DFT results

Compound & Symmetry & Case & Method & Vacuum work function [eV] & experiment \\
\hline
delta′-NbN & P6_3/mmc & (10-10) surface, thickness t = 5.2 Å & LDA & 3.23 & NbN (phase not stated): work function 3.92 eV \\
β-CoGa & - & (110) surface, thickness t = 10.2 Å & MS2 & 4.90 & - \\